Q: What does PBE0 give for ordered Sn<sub>0.75</sub>Ge<sub>0.25</sub>Te in R3m (-1.2% biaxial strain in the (10-10) plane) (remark: doubtful: the step to a band edge, which was taken from another method's bands, may not hold here)?
A: The theoretical band-gap energy is 0.79 eV.

Task: estimate the r²SCAN+D3(BJ) result for Zn<sub>5</sub>MgO<sub>6</sub> in Cm.
Answer: theoretical band-gap energy 1.53 eV

Q: What does DFT (PBEsol) give for SnCdCu<sub>2</sub>Te<sub>2</sub>S<sub>2</sub> in Fmm2?
A: The theoretical band-gap energy is 0.00 eV.

Task: estimate the HSEsol result for AlYBN<sub>3</sub> in P3m1 (on the lattice of InAlBN3).
Answer: theoretical band-gap energy 2.79 eV

Q: What does DFT (PBE) give for β-Sn3N4 in P63/m?
A: The theoretical band-gap energy is 0.15 eV.
In experiments on Sn3N4 (γ, spinel, Fd-3m), the band gap is 1.6 eV (direct, approximate).

Task: estimate the r2SCAN meta-GGA result for PbSi5Ge6 in P3m1.
Answer: theoretical band-gap energy 0.00 eV

Task: estimate the GW (G0W0 from PBE) result for CuPt-ordered Ga<sub>0.5</sub>Al<sub>0.5</sub>As in R3m (-4.5% uniaxial strain along [0001]).
Answer: theoretical band-gap energy 1.15 eV

Task: estimate the HSE06@PBE result for Y2SiGeO7 in Cm.
Answer: theoretical band-gap energy 6.34 eV

Task: estimate the HSE06@PBE result for NbY<sub>3</sub>O<sub>7</sub> in Cmmm.
Answer: theoretical band-gap energy 4.72 eV

Task: estimate the optB86b-vdW result for Al<sub>2</sub>NP in P3m1 (-2.25% biaxial strain in the (10-10) plane).
Answer: theoretical band-gap energy 0.00 eV

Task: estimate the HSE06@PBE result for a two-dimensional crystal of WAsBr (+0.5% biaxial strain in its plane).
Answer: theoretical band-gap energy 1.39 eV

Q: What does DFT (PBE) give for HfSi<sub>5</sub>N<sub>8</sub> in I-4?
A: The theoretical band-gap energy is 3.47 eV.

Task: estimate the PBE0@PBE result for wurtzite CdS in P63mc (+3% uniaxial strain along [11-20]).
Answer: theoretical band-gap energy 2.78 eV
Experimentally, unstrained CdS (P63mc) has a band gap of 2.45 eV (298 K).

Task: estimate the DFT (PBE) result for Ag<sub>2</sub>NaPS<sub>4</sub> in I-4.
Answer: theoretical band-gap energy 1.53 eV

Q: What does HSE06@PBE give for Sn<sub>2</sub>F<sub>3</sub>I in Cmcm (-0.5% uniaxial strain along [100])?
A: The theoretical band-gap energy is 2.93 eV.

Q: What does HSE06@PBE give for ordered Ga<sub>0.875</sub>Al<sub>0.125</sub>P in P-4m2 (-1.2% biaxial strain in the (001) plane)?
A: The theoretical band-gap energy is 2.12 eV.

Task: estimate the rSCAN result for AlInGaN3 in I4mm.
Answer: theoretical band-gap energy 0.45 eV

Q: What does PBE0@PBE give for ordered WS<sub>1.5</sub>Se<sub>0.5</sub> in P-3m1 (-1.2% biaxial strain in the (0001) plane)?
A: The theoretical band-gap energy is 1.79 eV.

Task: estimate the DFT-LDA result for ordered ZnS<sub>0.5</sub>Se<sub>0.5</sub> in P3m1.
Answer: theoretical band-gap energy 1.42 eV

Task: estimate the DFT (PBE) result for Ti<sub>2</sub>ZrPb<sub>3</sub>O<sub>9</sub> in Cmmm (at 8 GPa).
Answer: theoretical band-gap energy 2.04 eV

Task: estimate the r2SCAN meta-GGA result for Bi<sub>2</sub>LaCaO<sub>6</sub> in Fm-3m (on the lattice of CaLaTi2O6).
Answer: theoretical band-gap energy 0.00 eV

Task: estimate the HSE06@PBE result for Bi<sub>4</sub>SnTe<sub>7</sub> in P-3m1 (+3.6% biaxial strain in the (0001) plane) (remark: doubtful: the step to a band edge, which was taken from another method's bands, may not hold here).
Answer: theoretical band-gap energy 0.33 eV

Task: estimate the rev-vdW-DF2 result for Hf<sub>4</sub>Sn<sub>2</sub>C<sub>3</sub>Ge<sub>3</sub> in P3m1.
Answer: theoretical band-gap energy 0.00 eV

Task: estimate the HSE06@PBE result for InAl3As4 in Amm2.
Answer: theoretical band-gap energy 1.91 eV